## Sr₄PbTe₅ (#139)
r²SCAN+rVV10 results
shear modulus: 23.1 GPa
Young's modulus of elasticity: 57.6 GPa
ν: 0.25
ρ: 5.44 g cm⁻³
bulk modulus: 38.0 GPa
A^U: 1.4

## La₄Al (#87)
r2SCAN results
shear modulus: 20.0 GPa
Young's modulus of elasticity: 50.5 GPa
ν: 0.27
ρ: 6.09 g cm⁻³
bulk modulus: 36.0 GPa
A^U: 0.22

## MnNi2Pt (P4/mmm)
r2SCAN results
shear modulus: 99.3 GPa
Young's modulus of elasticity: 255 GPa
ν: 0.28
ρ: 12.2 g cm⁻³
bulk modulus: 195 GPa
A^U: 0.81

## Sn(SO₄)₂·2H₂O (#14)
r²SCAN+rVV10 results
shear modulus: 20.2 GPa
Young's modulus of elasticity: 50.2 GPa
ν: 0.24
ρ: 3.23 g cm⁻³
bulk modulus: 30.9 GPa
A^U: 2.7

## BaMo₂O₂(P₂O₇)₂ (#14)
r²SCAN+U results
shear modulus: 40.6 GPa
Young's modulus of elasticity: 102 GPa
ν: 0.26
ρ: 3.84 g cm⁻³
bulk modulus: 61.4 GPa
A^U: 1.4

## Ti₅Cr (#65)
r2SCAN results
shear modulus: 39.9 GPa
Young's modulus of elasticity: 106 GPa
ν: 0.33
ρ: 4.74 g cm⁻³
bulk modulus: 105 GPa
A^U: 0.50

## Ca₅As₃F (#140)
r2SCAN results
shear modulus: 32.1 GPa
Young's modulus of elasticity: 79.5 GPa
ν: 0.24
ρ: 3.43 g cm⁻³
bulk modulus: 50.4 GPa
A^U: 0.18

## Sr₅In₅Sn (#187)
r2SCAN results
shear modulus: 16.3 GPa
Young's modulus of elasticity: 42.1 GPa
ν: 0.30
ρ: 5.21 g cm⁻³
bulk modulus: 34.3 GPa
A^U: 0.03

## Sc₂NiGa (#123)
r2SCAN results
shear modulus: 45.5 GPa
Young's modulus of elasticity: 118 GPa
ν: 0.30
ρ: 5.29 g cm⁻³
bulk modulus: 99.0 GPa
A^U: 1.1

## ScTi₄Fe₅ (#123)
r2SCAN results
shear modulus: 104 GPa
Young's modulus of elasticity: 263 GPa
ν: 0.27
ρ: 6.55 g cm⁻³
bulk modulus: 188 GPa
A^U: 0.42

## Ba₂Cu₂Zn₃ (#12)
r2SCAN results
shear modulus: 16.3 GPa
Young's modulus of elasticity: 43.9 GPa
ν: 0.34
ρ: 6.24 g cm⁻³
bulk modulus: 46.0 GPa
A^U: 3.5

## Sr6Ag2Ga (Fmmm)
r2SCAN results
shear modulus: 13.6 GPa
Young's modulus of elasticity: 33.5 GPa
ν: 0.23
ρ: 3.97 g cm⁻³
bulk modulus: 20.8 GPa
A^U: 0.31